DFT results

When CCH2CH2CH(O)CHC/Ru(0001) is calculated with rev-vdW-DF2, the shortest C–Ru bond length between adsorbate and surface is 1.96 Å, the shortest O–Ru bond length between adsorbate and surface is 2.09 Å, the longest C-C bond length in the adsorbate is 1.55 Å and the intramolecular C–O bond length of the adsorbed species is 1.45 Å.